[HSE06 on r²SCAN geometries] Nb dissolved interstitially in amorphous silicon nitride SiN:H with 20% H, average of the lowest-energy sites of the cells (remark: not checked against measurements; the glass is a bond-switching model; the guest binds to a flaw of the glass in some cells): (3+/4+) level relative to the valence band maximum = 0.33 eV, (2+/3+) level relative to the valence band maximum = 1.28 eV
[DD-PBE0 on r²SCAN geometries] interstitial Fe impurity in hydrogenated silicon carbonitride dielectric (amorphous SiCN:H, [H] = 39 at.%), average of the lowest-energy sites of the cells (remark: not checked against measurements; the glass is a bond-switching model; charge or spin leaves the guest in some cells; an electronic state is unsure; this method may prefer other sites; inside a band): (2+/3+) level relative to the valence band maximum = -0.61 eV
[HISS] alpha-Al2O3 (R-3c), Ga on Al's site next to a vacancy of O, net spin 1 μB at charge +1 and 0 μB at charge 0 (remark: one charge is never the lowest (negative U); this method missed its lab check): (0/+) level relative to the valence band maximum = 3.91 eV, (0/+) level's depth below the conduction band minimum = 5.53 eV
[HSEsol] α-quartz SiO2 (P3221, no. 154), As substituting for Si paired with Ga substituting for Si, lowest-energy configuration for each charge state (remark: not checked against measurements): (0/+) level relative to the valence band maximum = 0.44 eV, ∂(ε(+1/0) − E_VBM)/∂P = 22 meV/GPa, ∂(E_CBM − ε(+1/0))/∂P = 82 meV/GPa
[DD-r²SCAN] ZnO, Rh substituting for Zn, lowest-energy configuration for each charge state (remark: not checked against measurements): (+/2+) level relative to the valence band maximum = 0.99 eV, ∂(ε(+2/+1) − E_VBM)/∂P = -12 meV/GPa, ∂(E_CBM − ε(+2/+1))/∂P = 27 meV/GPa
[HISS] GaAs, interstitial Mo, total magnetic moment 2 μB for q = +2 and 1 μB for q = +1 (remark: this method missed its lab check): (+/2+) level relative to the valence band maximum = 0.54 eV, (+/2+) level's depth below the conduction band minimum = 1.17 eV
[HSE06 on r²SCAN geometries] W dissolved interstitially in amorphous silicon nitride SiN:H with 20% H, average of the lowest-energy sites of the cells (remark: not checked against measurements; the glass is a bond-switching model): (+/2+) level relative to the valence band maximum = 1.28 eV, (0/+) level relative to the valence band maximum = 2.17 eV
[r²SCAN with HSE06 band edges] zinc-blende ZnS (F-43m), Ta on Zn's site (remark: spin-orbit coupling matters here, and is left out; less sure for a partly filled d or f shell; an unsure finite-size correction; the host's gap may be too narrow): (2+/3+) level relative to the valence band maximum = 0.74 eV, (2+/3+) level's depth below the conduction band minimum = 2.64 eV
[DD-RSH-CAM] Ga7AlAs8 (F-43m), Ta on Al's site, an ordered alloy (remark: spin-orbit coupling matters here, and is left out; less sure for a partly filled d or f shell; a charge may not be stable): (+/2+) level relative to the valence band maximum = 0.19 eV, (+/2+) level's depth below the conduction band minimum = 1.52 eV
[r²SCAN with HSE06 band edges] AlInP2 (P-4m2, no. 115), Au substituting for In (remark: spin-orbit coupling matters here, and is left out; less sure for a partly filled d or f shell): (0/+) level relative to the valence band maximum = 0.35 eV, (0/+) level's depth below the conduction band minimum = 1.92 eV, (−/0) level relative to the valence band maximum = 0.73 eV, (−/0) level's depth below the conduction band minimum = 1.54 eV, (2−/−) level relative to the valence band maximum = 1.33 eV, (2−/−) level's depth below the conduction band minimum = 0.93 eV
[G0W0 from r²SCAN + r²SCAN relaxation energies] zinc-blende BN, Br substituting for N (remark: the host's gap may be too narrow; not converged with the cell's size; not checked against measurements): (0/+) level relative to the valence band maximum = 5.48 eV
[r2SCAN meta-GGA] Ru interstitial in a-Ge2As3Se5, average of the lowest-energy sites of the cells (remark: not checked against measurements; a learned potential made the glass; the guest binds to a flaw of the glass in some cells; charge or spin leaves the guest in some cells; a charge between them is left out, as it didn't stay on the guest; inside a band): (2+/4+) level relative to the valence band maximum = -0.50 eV
[HSE06 hybrid DFT] Ga3AlP4 (P-43m), interstitial Ta, an ordered alloy (remark: a lower state may be missing; spin-orbit coupling matters here, and is left out; less sure for a partly filled d or f shell; this method missed its lab check): (+/2+) level relative to the valence band maximum = 1.04 eV, (+/2+) level's depth below the conduction band minimum = 1.25 eV, (0/+) level relative to the valence band maximum = 1.54 eV, (0/+) level's depth below the conduction band minimum = 0.75 eV, (−/0) level relative to the valence band maximum = 2.05 eV, (−/0) level's depth below the conduction band minimum = 0.23 eV
[HSE06 hybrid DFT] zircon-type HfSiO4, F substituting for O, total magnetic moment 1 μB for q = 0 and 0 μB for q = -1 (remark: one charge is never the lowest (negative U)): (−/0) level relative to the valence band maximum = 4.74 eV, (−/0) level's depth below the conduction band minimum = 2.50 eV
[r2SCAN meta-GGA] beta-Si3N4 (P63/m), Mg on Si's site next to Si on N's site, on the N site with 3 Si neighbours at a mean 1.74 Å, net spin 1 μB at charge -2 and 0 μB at charge -3 (remark: the pair isn't bound at some charges; this method missed its lab check): (3−/2−) level relative to the valence band maximum = 3.69 eV, (3−/2−) level's depth below the conduction band minimum = 1.30 eV
[HSE06 hybrid DFT] trigonal YOF, Bi substituting for Y (remark: spin-orbit coupling matters here, and is left out; a charge may not be stable; the host's gap may be too narrow): (0/+) level relative to the valence band maximum = 1.29 eV, (0/+) level's depth below the conduction band minimum = 5.35 eV